DFT results

Within r²SCAN+rVV10, a RhAl(001)/PbTiO$_{3}$(001)/RhAl(001) capacitor (P4mm film, Rh-terminated electrodes) under short-circuit boundary conditions (17 cation-containing layers counted from one interface to the other in the polarization direction, TiO$_{2}$ facing the electrodes, RhAl of CsCl type strained into registry with the film, atomically abrupt, monodomain) (remark: not checked against measurements; the electrode is strained by up to 7.8%) is found to have an average cation Bader charge in cation layer 13 of 2.30 e, an average cation Bader charge in cation layer 14 of 1.43 e, an average cation Bader charge in cation layer 15 of 2.29 e, an average cation Bader charge in cation layer 16 of 1.43 e and an average cation Bader charge in cation layer 17 of 2.04 e.

Within r²SCAN+rVV10, a SrRuO$_{3}$/t-BaTiO$_{3}$ (P4mm)/SrRuO$_{3}$ (001) junction with RuO$_{2}$-terminated electrodes at zero bias (short circuit) (17 cation planes thick, ending in BaO, cubic perovskite SrRuO3 strained to fit the film, abrupt single-domain model, with Sr in place of all the outermost cations at its top interface, polarized away from the top interface, planes counted from the interface that the polarization points away from) (remark: not checked against measurements) is found to have an average cation Bader charge in cation layer 13 of 1.56 e, an average cation Bader charge in cation layer 14 of 2.30 e, an average cation Bader charge in cation layer 15 of 1.56 e, an average cation Bader charge in cation layer 16 of 2.29 e and an average cation Bader charge in cation layer 17 of 1.57 e.